First-principles data

When MeOH adsorbed on hydroxylated α-Al2O3(0001), with 5.1 terminal OH and 5.1 bridging OH per nm² (coverage 0.73 per nm², intact) is calculated with HSE06-D3//r²SCAN+rVV10 (remark: not checked against measurements; a bond of the surface opens), the adsorption energy (negative if bound) is -0.99 eV.

When the reaction Si3H8* + F* → SiH3SiH2SiH2* + HF* on Si-terminated TaSi2(10-12) precovered with 15.7 F per nm² (1.53 nm² cell) is calculated with r²SCAN+rVV10//rev-vdW-DF2 (remark: the same calculation in rev-vdW-DF2 missed its lab check on clean surfaces' barriers; the layer has a lower arrangement that the search missed; the barrier may be far too high, as the path may not begin at the reactant's lowest pose; the surface itself rearranges; the layer rearranges into a higher form than its reference, and a lower one may exist; the search may have missed a lower arrangement of the layer; may include a further rebuilding of the surface; the clean surface was searched harder than the layer; it binds differently on the clean surface; the clean surface's value is doubtful), the energy of the transition state less that on the clean surface, both relative to the gas is 1.33 eV.